First-principles data

Task: estimate the r²SCAN ΔSCF on r²SCAN+rVV10 geometries result for an O atom (in C5CrO5; bonded to C; one of 4 alike) of reacted Cr(CO)6 (split into C5CrO5 (on Ni and Si) and CO (on Ni)) on bare NiSi (010) substrate (Pnma axes, b < a, c) (adsorption density 0.89 nm⁻²) (remark: its lab check passed, but had no case like this; the thin slab distorts; the surface is metastable, as it has a lower form; other products may be lower).
Answer: E_B(O 1s) (E_F = 0, calibrated to one experimental line) 532.52 eV

Q: What does HSE06-D3(BJ)//r²SCAN+rVV10 give for the reaction O-H* + Ru(dmpd)2 → O-Ru(dmpd)* + Hdmpd (Ru(dmpd)2 = bis(2,4-dimethylpentadienyl)ruthenium) on amorphous WO3 with an OH density of 4.1 nm⁻², as a model of native W oxide (supercell area of 1.46 nm²) (remark: r2SCAN+rVV10 missed its lab check on barriers; a lower path may exist; one patch of a glass that a learned potential made; the saddle may be that of another motion)?
A: The activation barrier from the adsorbed state is 0.29 eV and the saddle-point energy relative to the isolated reactants is -0.95 eV.